Calculated properties

The point defect v_Co (q = 0) in hexagonal YCo4B (No. 191) (2c site (1/3, 2/3, 0), Co-rich conditions) was studied in r2SCAN, where its defect formation energy equals 1.24 eV.

The point defect v_Gd (q = 0) in monoclinic Gd2MoO6 (4e (0, 0.63, 0.25), Gd-rich environment) was studied in r2SCAN, where its defect formation energy equals 11.12 eV.